Calculated properties

Q: What does PW91 give for CaCu5-type LaNi5 (P6/mmm) (-1.6% biaxial strain in the (0001) plane)?
A: The density of states within about 0.2 eV of the Fermi level is 0.926 states/eV per atom, the spin polarisation near the Fermi level is -33.73 % and the largest spin moment on one atom is 0.328 μB.

Q: What does r2SCAN+D3(BJ) give for Bi6TeSe5 (P3m1) (-1% biaxial strain in the (0001) plane)?
A: The computed band gap is 0.0 eV.

Task: estimate the r2SCAN result for Li4Cr3CoO8 (P2).
Answer: net moment 0.2 μB/atom

Task: estimate the PBE result for CsCl-type SiCo.
Answer: density 6.697 g/cm³, mean distance to the nearest neighbour 2.411 Å, lattice constant a 2.784 Å and mean distance from the Si site to its 8 nearest neighbours 2.411 Å
When SiCo (B20, P213) is measured, the density is 6.5 g/cm³.

Task: estimate the PBEsol0 result for ordered Sc0.5In0.5N (R-3m) ([0001] axis strained uniaxially by +0.75%).
Answer: computed band gap 3.6 eV

Q: What does PBEsol give for Ba3O2S (I4/mmm)?
A: The energy of formation is -2.3 eV/atom.

Q: What does r2SCAN give for LaRu4P12 (Im-3) (+0.5% uniaxial strain along [001])?
A: The density is 5.736 g/cm³, the mean distance to the nearest neighbour is 2.358 Å, the shortest distance from Ru to its first shell of neighbours is 2.364 Å, the longest distance from Ru to its first shell of neighbours is 2.370 Å and the mean transverse strain is -0.122 %.

Task: estimate the r2SCAN result for PdNi (Pmmn) (AFM, alternating (110) planes).
Answer: net moment 0.0 μB/atom

Task: estimate the PET-OMat-S (machine-learned potential) result for B2NP (P3m1).
Answer: energy of formation -0.3 eV/atom

Task: estimate the HSE06@PBE result for ordered Mg0.5Zn0.5S (R-3m).
Answer: computed smallest direct gap 2.498 eV

Q: What does PBE give for LuGaAl2O6 (R3) (+1.2% biaxial strain in the (10-10) plane)?
A: The volume is 10 Å³/atom.

Task: estimate the r2SCAN result for rocksalt rubidium fluoride (Fm-3m).
Answer: bulk modulus 32 GPa
When it is measured, the bulk modulus is 26.2 GPa.